DFT results

Hf3ScTi2 (space group Amm2)
functional: HSE03
aggregate compressional wave velocity VP: 4.559 km s⁻¹
vt (polycrystal): 2.655 km s⁻¹
Debye temperature from elastic constants: 317.4 K